Simulation summary

formula	case	method	remark	result
hafnon (HfSiO4)	hafnium-site lanthanum adjacent to a silicon-on-hafnium antisite (La_Hf–Si_Hf), global-minimum configuration found for each charge state	hybrid DFT (HSE06)	not checked against measurements	relaxation volume of the defect with charge -2, electron chemical potential at the VBM 21.2 Å³; defect relaxation volume in charge state -2 at EF = E_CBM 13.3 Å³
bare TiN(100) facet	reaction N2H4 → NHNH2* + H* (dissociative adsorption), periodic surface cell, 1.16 nm²	r²SCAN+rVV10	its electronic state is in doubt	ZPE contribution to the surface reaction barrier Ea, referenced to the adsorbed reactant -0.16 eV; ZPE correction to the transition state energy, referenced to the separated reactants -0.07 eV; zero-point energy correction to the adsorption energy before reaction 0.09 eV; zero-point energy correction to the reaction energy from the separated reactants to the product 0.00 eV
wurtzite AlN co-doped with Be (8.33% of cation sites) and Hf (8.33% of cation sites)	zero stress, single Al40Be4Hf4N48 SQS, lowest-energy unconstrained switching path found, 48 f.u. reversed	DFT (LDA)	not checked against measurements	energy barrier to polarisation reversal, ΔEb 77.6 meV per formula unit
amorphous GaZnO_x (Ga/Zn = 1/2)	Zn atom (bonded to 4 O; to 3 O without the defect; 2.74 Å from the defect) at interstitial H (charge -1; as a hydroxyl; nearest metals Ga at 2.4 Å, Zn at 2.4 Å, Zn at 2.5 Å, Zn at 2.6 Å and Zn at 2.7 Å)	DFT (r2SCAN)	not checked against measurements; a learned potential made the glass; metals trap two of the electrons, and in HSE06 such forms are almost never as stable as charge +1; without the cell's charged background, about 0.2 eV higher per unit of positive charge; with the core hole its sign may differ	initial-state contribution to the Zn 1s binding energy shift from the average over Zn atoms in the defect-free film 0.48 eV; defect-induced initial-state shift in the Zn 1s binding energy of the same atom -0.34 eV